DFT results

crystal  system  functional  remark  energy change on moving the solute from a substitutional site in bulk Mo to its most stable site on either fracture surface [eV]
P solute at the Σ9(221)[11̄0] STGB in bcc Mo  one solute atom per 0.89 nm²  r2SCAN  not checked against measurements  -2.80